Crystal, Symmetry, Functional, Bulk elastic modulus [GPa]
monoclinic ReWON3H2, Pm, r2SCAN+rVV10, 153